| formula | space group | theory | result |
|---|---|---|---|
| PtZrSnSe6 (platinum zirconium tin selenide) | P-31m, No. 162 | rev-vdW-DF2 | energy relative to the P312 order -66.62 meV/atom |
| Sr6SnO8 (strontium tin oxide) | Fm-3m, No. 225 | rigid-ion Morse (force field) | bulk modulus 72 GPa |